DFT results

When monoclinic SiGe₄C (Cm, No. 8) is calculated with DFT-PBEsol, the average DOS within approximately ±0.4 eV of the Fermi level is 0.078 states/eV per atom, the polycrystalline shear modulus in the Voigt-Reuss-Hill approximation is 65.69 GPa, the Young's modulus (Voigt–Reuss–Hill average) is 159.9 GPa, the highest Γ-point phonon frequency of the simulation cell is 639.3 cm^-1, the Si₅C–Ge₅C mixing energy (Imm2 endmembers as reference) is 36.50 meV/atom and the isotropic Poisson ratio (VRH) is 0.217.
We ran DFT (LDA) on trigonal MoZrW₂S₈ (P3m1, No. 156) (lattice parameters set to W₂TiMoS₈ values) and found that its average DOS within approximately ±0.4 eV of the Fermi level is 0.140 states/eV per atom.
We ran r2SCAN+D3(BJ) on TiMo3S5Te3 (P3m1) and found that its average DOS within approximately ±0.4 eV of the Fermi level is 0.251 states/eV per atom.
When monoclinic PdBi₂ (C2/m, No. 12) is calculated with MS-B86bl, the average DOS within approximately ±0.4 eV of the Fermi level is 0.407 states/eV per atom.
When orthorhombic ordered WSi₀.₇₅Ge₁.₂₅ (Imm2, No. 44) is calculated with hybrid DFT (HSE06), the average DOS within approximately ±0.4 eV of the Fermi level is 0.108 states/eV per atom.
When hexagonal molybdenum monoarsenide (P-6m2, No. 187) is calculated with HISS, the average DOS within approximately ±0.4 eV of the Fermi level is 0.313 states/eV per atom and the highest Γ-point phonon frequency of the simulation cell is 323.0 cm^-1.
When tetragonal Au₄Si (I-42m, No. 121) is calculated with WC, the average DOS within approximately ±0.4 eV of the Fermi level is 0.149 states/eV per atom.
We ran optPBE-vdW on orthorhombic ordered Ba₀.₅Sr₀.₅FeRhP₂ (C222, No. 21) and found that its average DOS within approximately ±0.4 eV of the Fermi level is 0.489 states/eV per atom and its BaFeRhP₂–SrFeRhP₂ mixing energy (I-4m2 endmembers as reference) is 6.760 meV/atom.
When monoclinic ZrHf₂Te₃S₂Se (Cm, No. 8) is calculated with r2SCAN+D3(BJ), the average DOS within approximately ±0.4 eV of the Fermi level is 0.169 states/eV per atom and the Hf₂ZrS₅Se–Hf₂ZrTe₅Se mixing energy (Cm endmembers as reference) is 13.87 meV/atom.
When rhombohedral MgRh₃CaSr (R3m, No. 160) is calculated with DFT (r2SCAN) (remark: doubtful: the average over energy may be far from the value at the Fermi level itself, and can even change the other way), the average DOS within approximately ±0.4 eV of the Fermi level is 0.821 states/eV per atom.
We ran DFT-PBEsol on HfNb3V2N6 (P3m1) and found that its average DOS within approximately ±0.4 eV of the Fermi level is 0.337 states/eV per atom, its polycrystalline shear modulus in the Voigt-Reuss-Hill approximation is 188.9 GPa, its Young's modulus (Voigt–Reuss–Hill average) is 474.4 GPa, its C11 is 584.0 GPa, its C12 is 193.5 GPa and its C13 is 176.9 GPa.
We ran r2SCAN+D3(BJ)-ATM+SOC on tetragonal AgCu₅Pt₂ (I4/mmm, No. 139) and found that its average DOS within approximately ±0.4 eV of the Fermi level is 0.400 states/eV per atom.
When orthorhombic AlZnY₂ (Immm, No. 71) is calculated with DFT (r2SCAN), the average DOS within approximately ±0.4 eV of the Fermi level is 0.560 states/eV per atom.
We ran DFT-PBEsol on orthorhombic Zn₂LaMg₂ (Fmmm, No. 69) and found that its average DOS within approximately ±0.4 eV of the Fermi level is 0.794 states/eV per atom.
When A15 trimolybdenum silicide is calculated with DFT-PBEsol, the average DOS within approximately ±0.4 eV of the Fermi level is 0.449 states/eV per atom.
We ran SCAN on Nb4VW3Al4 (P2/m) and found that its average DOS within approximately ±0.4 eV of the Fermi level is 0.671 states/eV per atom.
We ran WC on Sc3NbO (Pm-3m) and found that its average DOS within approximately ±0.4 eV of the Fermi level is 1.099 states/eV per atom.
When VAl (Cmmm) is calculated with DFT (LDA), the average DOS within approximately ±0.4 eV of the Fermi level is 0.735 states/eV per atom.
We ran HISS on monoclinic AlGa₃NSb₂As (Pm, No. 6) and found that its average DOS within approximately ±0.4 eV of the Fermi level is 0.044 states/eV per atom and its Ga₃AlNAs₃–Ga₃AlNSb₃ mixing energy (Pm endmembers as reference) is -6.994 meV/atom.
We ran DFT (LDA) on fluorite-type platinum dialuminide (Fm-3m, No. 225) and found that its average DOS within approximately ±0.4 eV of the Fermi level is 0.394 states/eV per atom.
When orthorhombic Ti₂Zr₂CN (Cmmm, No. 65) is calculated with DFT (r2SCAN), the average DOS within approximately ±0.4 eV of the Fermi level is 0.539 states/eV per atom, the highest Γ-point phonon frequency of the simulation cell is 638.2 cm^-1 and the Zr₄CN–Ti₄CN mixing energy (Cmmm endmembers as reference) is 6.362 meV/atom.
We ran hybrid DFT (HSE06) on orthorhombic MoHfGe (Pnma, No. 62) (biaxial ε_∥ = +0.5%, (010) plane) and found that its average DOS within approximately ±0.4 eV of the Fermi level is 0.334 states/eV per atom, its ΔE vs. the undeformed cell is 0.740 meV/atom and its average in-plane stress (σ_xx + σ_yy)/2 (tensile > 0) is 1.373 GPa.
When MgLaCuZn (Imm2) is calculated with r2SCAN+SOC, the average DOS within approximately ±0.4 eV of the Fermi level is 0.523 states/eV per atom.
When Fe2Co4NiPtB4 (Amm2) is calculated with hybrid DFT (HSE06), the average DOS within approximately ±0.4 eV of the Fermi level is 0.207 states/eV per atom, the spin polarization near E_F is 4.44 % and the max. atomic spin moment m_s is 3.326 μ_B.
When tetragonal MoTa₂ (P4/mmm, No. 123) is calculated with r2SCAN+SOC, the average DOS within approximately ±0.4 eV of the Fermi level is 0.922 states/eV per atom.
When monoclinic Ga₂BNAs₂ (Cm, No. 8) is calculated with hybrid DFT (HSE06), the average DOS within approximately ±0.4 eV of the Fermi level is 0.055 states/eV per atom.
When Mg4IrMn (I422) is calculated with AM05, the average DOS within approximately ±0.4 eV of the Fermi level is 0.727 states/eV per atom, the spin polarization near E_F is -47.05 % and the max. atomic spin moment m_s is 3.531 μ_B.
We ran DFT-PBEsol on TaMo3Au2 (Amm2) and found that its average DOS within approximately ±0.4 eV of the Fermi level is 0.697 states/eV per atom, its polycrystalline shear modulus in the Voigt-Reuss-Hill approximation is 49.31 GPa, its Young's modulus (Voigt–Reuss–Hill average) is 138.2 GPa, its highest Γ-point phonon frequency of the simulation cell is 231.2 cm^-1, its isotropic Poisson ratio (VRH) is 0.402 and its speed of sound (longitudinal, polycrystalline) is 4.501 km s⁻¹.
We ran DFT-PBEsol on monoclinic Nb₂Hf₂TiTaSi₄ (P2/m, No. 10) and found that its average DOS within approximately ±0.4 eV of the Fermi level is 0.404 states/eV per atom, its polycrystalline shear modulus in the Voigt-Reuss-Hill approximation is 122.9 GPa, its Young's modulus (Voigt–Reuss–Hill average) is 301.3 GPa, its highest Γ-point phonon frequency of the simulation cell is 476.3 cm^-1, its TaTiNb₄Si₄–TaTiHf₄Si₄ mixing energy (P4/m endmembers as reference) is -7.983 meV/atom and its isotropic Poisson ratio (VRH) is 0.226.
When trigonal Nb₂WTaS₈ (P3m1, No. 156) is calculated with r2SCAN+D3(BJ), the average DOS within approximately ±0.4 eV of the Fermi level is 0.506 states/eV per atom.
We ran rev-vdW-DF2 on orthorhombic ordered TiTaSi₀.₂₅Ge₀.₇₅ (Amm2, No. 38) (biaxial ε_∥ = +2.4%, (100) plane) and found that its average DOS within approximately ±0.4 eV of the Fermi level is 0.644 states/eV per atom, its ΔE vs. the undeformed cell is 20.74 meV/atom and its average in-plane stress (σ_xx + σ_yy)/2 (tensile > 0) is 7.732 GPa.
We ran DFT-PBEsol on tetragonal ScYTe (P4/nmm, No. 129) and found that its average DOS within approximately ±0.4 eV of the Fermi level is 0.843 states/eV per atom.